At the DFT (r2SCAN) level, orthorhombic SrEr<sub>2</sub>S<sub>4</sub> (#62) shows a mean Bader charge (Sr) of 1.56 e, a mean Bader charge (Er) of 1.98 e and a mean Bader charge (S) of -1.38 e. At the DFT (r2SCAN) level, tetragonal Ti<sub>5</sub>MoAl<sub>2</sub> (#139) shows a mean Bader charge (Ti) of 0.79 e, a mean Bader charge (Mo) of -2.10 e and a mean Bader charge (Al) of -0.93 e. At the DFT (r2SCAN) level, trigonal Cs<sub>3</sub>RbZn<sub>2</sub>F<sub>9</sub> (#164) shows a mean Bader charge (Cs) of 0.92 e, a mean Bader charge (Rb) of 0.90 e, a mean Bader charge (Zn) of 1.61 e and a mean Bader charge (F) of -0.76 e. At the r²SCAN+rVV10 level, monoclinic ordered Hg<sub>0.5</sub>Zn<sub>0.5</sub>Te (#8) shows a mean Bader charge (Hg) of 0.17 e, a mean Bader charge (Zn) of 0.60 e and a mean Bader charge (Te) of -0.38 e. According to DFT (r2SCAN), Bi3O4F (C2/c) has a mean Bader charge (Bi) of 1.93 e, a mean Bader charge (O) of -1.24 e and a mean Bader charge (F) of -0.85 e. According to DFT (r2SCAN), tetragonal Sr<sub>2</sub>Cu<sub>3</sub>InSn<sub>4</sub> (#115) has a mean Bader charge (Sr) of 1.39 e, a mean Bader charge (Cu) of -0.37 e, a mean Bader charge (In) of 0.06 e and a mean Bader charge (Sn) of -0.43 e. At the DFT (r2SCAN) level, hexagonal VCo<sub>7</sub> (#187) shows a mean Bader charge (V) of 1.05 e and a mean Bader charge (Co) of -0.15 e. At the DFT (r2SCAN) level, Sc6AgIn5 (P2/m) shows a mean Bader charge (Sc) of 1.36 e, a mean Bader charge (Ag) of -1.29 e and a mean Bader charge (In) of -1.37 e.